ωB97M-V/SMD//B3LYP-D4 run on W–O bond-breaking reaction with two HF in aqueous etching of WO₃, modeled by the WO₂(OH)-OWO₂OH cluster, 3 further explicit waters, etchant at 1 mol/L, its parts already together, an alternative to the lowest path found, a path on which the metal first binds the new group (remark: this method missed its lab check; rough, as a constrained structure stands in for a saddle; the metal has fewer neighbors than in many solids, so may react far more easily than its film; the metal may hold too few waters; ωB97M-V's barriers on metals are below measured ones; forms with a further bridge, which can be much lower, were left out) finished: largest free energy barrier at 25 °C measured from the reactants or any preceding minimum = 57.3 kJ mol⁻¹
r²SCAN-D4/SMD//B3LYP-D4 run on aqueous cleavage of the Si-N bond of SiCl(OH)2-NHSiH3 (a cluster model of nitride with leftover Cl) by H3PO4 with H3O⁺, 3 further explicit waters, etchant at 1 mol/L, its parts already together, associative path (remark: this method missed its lab check; ωB97M-V's Si-N barriers are far below those from measured etch rates) finished: largest free energy barrier at 25 °C measured from the reactants or any preceding minimum = 37.9 kJ mol⁻¹, log10 of the Eyring rate constant per bond (s⁻¹) at 25 °C and 1 M preassociated etchant = 6.2
ωB97M-V/C-PCM//B3LYP-D4 run on cleavage of the Si–O bond of Si(OH)F₂-OH by F⁻ in water, 3 further explicit waters, etchant at 1 mol/L, an alternative to the lowest path found, associative path (remark: this method missed its lab check) finished: largest free energy barrier at 25 °C measured from the reactants or any preceding minimum = 94.8 kJ mol⁻¹
LC-ωPBE-D3(BJ)/SMD//B3LYP-D4 run on oxidation of Si(SiH₃)₂(OH)-H at its Si-H bond by H₂O₂ with added HF in aqueous solution (cluster model of Si), 3 further explicit waters, etchant at 1 mol/L, its parts already together, multistep oxidation (remark: this method missed its lab check) finished: largest free energy barrier at 25 °C measured from the reactants or any preceding minimum = 127.0 kJ mol⁻¹, log10 of the Eyring rate constant per bond (s⁻¹) at 25 °C and 1 M preassociated etchant = -9.5
ωB97M-V/C-PCM//B3LYP-D4 run on aqueous Mo-O scission with HF₂⁻ as the etching species (MoO₂(OH)-OMoO₂OH cluster for MoO₃), 2 further explicit waters, etchant at 1 mol/L, an alternative to the lowest path found, a path on which the metal first binds the new group (remark: this method missed its lab check; the metal has fewer neighbors than in many solids, so may react far more easily than its film; the metal may hold too few waters; ωB97M-V's barriers on metals are below measured ones; forms with a further bridge, which can be much lower, were left out) finished: largest free energy barrier at 25 °C measured from the reactants or any preceding minimum = 48.7 kJ mol⁻¹
r²SCAN-D4/SMD//B3LYP-D4 run on reaction in which HO₂⁻ in water oxidizes the silicon–silicon bond of the Si model cluster Si(SiH₃)(OH)₂-SiH₃, no further explicit waters, etchant at 1 mol/L, an alternative to the lowest path found, multistep oxidation (remark: this method missed its lab check; with so few waters the barrier may be far off) finished: largest free energy barrier at 25 °C measured from the reactants or any preceding minimum = 32.2 kJ mol⁻¹
LC-ωPBE-D3(BJ)/SMD//B3LYP-D4 run on SiON wet-etch step in which H₂PO₄⁻ cleaves the Si-N bond of the model cluster Si(OSiH₃)₃-NHSiH₃ in water, 3 further explicit waters, etchant at 1 mol/L, associative path (remark: this method missed its lab check; ωB97M-V's Si-N barriers are far below those from measured etch rates) finished: largest free energy barrier at 25 °C measured from the reactants or any preceding minimum = 56.3 kJ mol⁻¹, per-bond log10 TST rate (rate in s⁻¹) for 1 M etchant at T = 25 °C = 2.9
PBE0-D3(BJ)/SMD//B3LYP-D4 run on breaking of the In-O bond by H₃PO₄(aq) in indium silicate modeled as the cluster In(OH)₂(H₂O)-OSi(OH)₃, 3 further explicit waters, etchant at 1 mol/L, a path on which the metal first binds the new group (remark: this method missed its lab check; the metal has fewer neighbors than in many solids, so may react far more easily than its film; the metal may hold too few waters; ωB97M-V's barriers on metals are below measured ones; forms with a further bridge, which can be much lower, were left out) finished: largest free energy barrier at 25 °C measured from the reactants or any preceding minimum = 52.9 kJ mol⁻¹, per-bond log10 TST rate (rate in s⁻¹) for 1 M etchant at T = 25 °C = 3.5
r²SCAN-D4/SMD//B3LYP-D4 run on aqueous Si-N acid hydrolysis of Si(NH₂)₃-NH₂ (SiN cluster model) with H₃O⁺, no further explicit waters, etchant at 1 mol/L, an alternative to the lowest path found, associative path (remark: this method missed its lab check; with so few waters the barrier may be far off; ωB97M-V's Si-N barriers are far below those from measured etch rates) finished: largest free energy barrier at 25 °C measured from the reactants or any preceding minimum = 54.4 kJ mol⁻¹
PBE0-D3(BJ)/SMD//B3LYP-D4 run on the aqueous cleavage of the Si-N bond of Si(OH)3-NHSiH3 (a cluster model of silicon nitride) by HF, 4 further explicit waters, etchant at 1 mol/L, associative path (remark: this method missed its lab check; ωB97M-V's Si-N barriers are far below those from measured etch rates) finished: largest free energy barrier at 25 °C measured from the reactants or any preceding minimum = 55.2 kJ mol⁻¹, per-bond log10 TST rate (rate in s⁻¹) for 1 M etchant at T = 25 °C = 3.1
PBE0-D3(BJ)/SMD//B3LYP-D4 run on H₂PO₄⁻-induced splitting of the B–O bond in the borosilicate glass model BF₂-OSi(OH)₃ under aqueous conditions, 3 further explicit waters, etchant at 1 mol/L, associative path (remark: this method missed its lab check; rough, as its top isn't a saddle) finished: largest free energy barrier at 25 °C measured from the reactants or any preceding minimum = 72.6 kJ mol⁻¹, per-bond log10 TST rate (rate in s⁻¹) for 1 M etchant at T = 25 °C = 0.1
ωB97M-V/C-PCM//B3LYP-D4 run on aqueous cleavage of the Si-O bond of Si(OH)2F-OH by two HF, 3 further explicit waters, etchant at 1 mol/L, its parts already together, an alternative to the lowest path found, associative path (remark: this method missed its lab check) finished: largest free energy barrier at 25 °C measured from the reactants or any preceding minimum = 54.7 kJ mol⁻¹
ωB97M-V/SMD//B3LYP-D4 run on the aqueous cleavage of the Si-F bond of Si(OH)3-F by water, 6 further explicit waters, in pure water, an alternative to the lowest path found, associative path (remark: this method missed its lab check) finished: largest free energy barrier at 25 °C measured from the reactants or any preceding minimum = 70.7 kJ mol⁻¹
ωB97M-V/C-PCM//B3LYP-D4 run on HF/H₃O⁺ cleavage of the Si–H bond of the silicon model cluster Si(SiH₃)₂(OH)–H in water, 3 further explicit waters, etchant at 1 mol/L, its parts already together, an alternative to the lowest path found, associative path (remark: this method missed its lab check) finished: largest free energy barrier at 25 °C measured from the reactants or any preceding minimum = 93.8 kJ mol⁻¹
ωB97M-V/C-PCM//B3LYP-D4 run on aqueous Si-O scission with HF₂⁻ as the etching species (Si(OH)₃-OSi(OSiH₃)₃ cluster for SiO₂), 3 further explicit waters, etchant at 1 mol/L, associative path (remark: this method missed its lab check) finished: largest free energy barrier at 25 °C measured from the reactants or any preceding minimum = 56.0 kJ mol⁻¹, per-bond log10 TST rate (rate in s⁻¹) for 1 M etchant at T = 25 °C = 3.0
LC-ωPBE-D3(BJ)/SMD//B3LYP-D4 run on the aqueous cleavage of the Si-O bond of SiF3-OSiH3 (a cluster model of SiO2) by H3PO4, 4 further explicit waters, etchant at 1 mol/L, an alternative to the lowest path found, associative path (remark: this method missed its lab check) finished: largest free energy barrier at 25 °C measured from the reactants or any preceding minimum = 43.0 kJ mol⁻¹